According to r²SCAN+rVV10, rhombohedral Bi2InTe4 in R-3m, no. 166 has a real permittivity ε′ at 633 nm of 12 and an imaginary permittivity ε″ at 633 nm of 25.
At the r²SCAN level, orthorhombic GdZn3 in Cmcm, no. 63 shows a resistivity–mean free path product along the worst axis of 15.8 ×10⁻¹⁶ Ω m² and a spin polarization of the current of -14 %.
At the r²SCAN level, Ca2MgPt3Zn4 in P-4m2 shows a Mg NQCC (absolute value) of 5.58 MHz and a highest-frequency Mg NQR line of 1.67 MHz.
According to r²SCAN, tetragonal YbRh2SiP in I4mm, no. 107 has a density of states at the Fermi energy including spin-orbit interaction of 1.04 per eV per atom.
At the r²SCAN level, orthorhombic Hf3Fe4Ge4 in Immm, no. 71 shows a magnitude of the Fe spin magnetic moment with spin-orbit coupling of 2.39 Bohr magnetons.
At the r²SCAN+U level, monoclinic FeP2O7 in P21/m, no. 11 shows an average Fe Bader charge of 2.12 e, an average P Bader charge of 3.91 e and an average O Bader charge of -1.42 e.
At the r²SCAN level, orthorhombic Mn3Fe5 in Pmm2, no. 25 shows a largest sphere-integrated spin magnetic moment of 3.37 Bohr magnetons.
According to r²SCAN, tetragonal La2Ni4InSn3 in P-4m2, no. 115 has an ε2 at 0.5 eV excluding the intraband (Drude) term of 61, an ε2 at 0.75 eV excluding the intraband (Drude) term of 26, an ε2 at 1 eV excluding the intraband (Drude) term of 21, an ε2 at 1.25 eV excluding the intraband (Drude) term of 16, an ε2 at 1.5 eV excluding the intraband (Drude) term of 15 and an ε2 at 2 eV excluding the intraband (Drude) term of 12.
At the r²SCAN+rVV10 level, rhombohedral Pb9(ClO4)2F16 in R-3, no. 148 shows an effective mass of conduction electrons within the a–b plane of 2.7 m_e and an electron m* (∥ c) of 4.5 m_e.
According to r²SCAN+U, rhombohedral Ba2La2NiW2O12 in R-3m, no. 166 has an E_VBM − E_VBM(opposite spin) of 0.40 eV and a spin splitting between the conduction band edges of 0.01 eV.
According to r²SCAN+SOC, monoclinic C12H8Ag2FeN8 in C2/c, no. 15 has a spin-splitting energy ΔE (VB) of 0.00 meV, a VB spin-splitting coefficient α of 0.00 eV Å, a conduction-electron spin splitting of 0.00 meV and a conduction-band spin-splitting coefficient α of 0.00 eV Å.
According to r²SCAN, LaYSi2 in Amm2 has a first-neighbor distance r(Si–Si) of 2.48 angstrom, a shortest Y–Si bond length of 3.04 angstrom and a shortest La–Si bond length of 3.08 angstrom.
At the HSE06 level, orthorhombic Sr2YCu2NiO7 in Ima2, no. 46 shows a calculated band gap of 2.15 eV.
At the r²SCAN level, trigonal CsIrPbH6 in P3m1, no. 156 shows an effective mass of conduction electrons within the a–b plane of 0.71 m_e and an electron m* (∥ c) of 3.6 m_e.
At the r²SCAN+U level, monoclinic AgCr(SO4)2 in C2/m, no. 12 shows a dE_g/dP of 15.5 meV/GPa, a calculated volumetric deformation potential of the energy gap of -0.58 eV, a calculated logarithmic volume derivative of the minimum direct bandgap of -0.37 eV, a normalized volume derivative of the magnetic moment, (V/M)(dM/dV) of 0.01 and a B of 37.2 GPa.
At the r²SCAN level, orthorhombic ScPd6Al5 in Cmmm, no. 65 shows an unscreened plasma frequency of 5.54 eV, an RMS Fermi velocity of 7.12 ×10⁵ m/s, a resistivity–mean free path product (ρλ) of 11.8 ×10⁻¹⁶ Ω m², a min. plasma freq. of 5.17 eV, a max. plasma freq. of 6.17 eV and a ρ × λ (best axis) of 9.99 ×10⁻¹⁶ Ω m².